compound & symmetry & case & functional & result \\
\hline
CuAu-ordered In$_{0.5}$Ga$_{0.5}$Sb & - & biaxially strained by -1.5% in the (110) plane & PET-MAD-S 1.6 (machine-learned potential) & volume per atom 31.4 A^3/atom \\
gold aluminum vanadium oxide (AuAlV$_2$O$_6$) & Pmm2, orthorhombic & P = 5 GPa & PBEsol & length of lattice vector a 3.531 angstrom; b-axis lattice constant 8.360 angstrom; c lattice constant 3.709 angstrom; volumetric mass density 6.399 g cm⁻³; mean NN distance 1.874 angstrom; average of the 5 shortest interatomic distances from the V site 1.869 angstrom \\
indium(II) selenide & - & freestanding sheet, both in-plane lattice constants changed by +1% & LDA & mean NN distance 2.634 angstrom; vertical distance between the top and bottom atoms 3.305 angstrom; d$_{min}$(Se–first shell) 2.634 angstrom; distance from selenium to the furthest atom in its first coordination sphere 2.671 angstrom \\
strontium iron niobium oxide (SrFeNbO$_5$) & C2/c, monoclinic & - & r2SCAN & highest spin magnetic moment among all atomic sites 3.990 Bohr magnetons \\